Q: What does r²SCAN+rVV10 give for In0.5Ga0.5As(110) slab, initially bare, with Cl surface coverage of 16.5 atoms per square nanometre (surface unit cell of 1.46 nm²) (remark: a rebuilt layer, which a real surface needn't reach; from a provisional projection; the alloy is an ordered stand-in)?
A: The initial-state average ICOHP of the back bonds to As left unbroken, for surface In that gains 2 added Cl neighbors is -4.36 eV and the final-state average ICOHP of the unbroken back bonds to As of surface In atoms having 2 added Cl neighbours is -4.04 eV.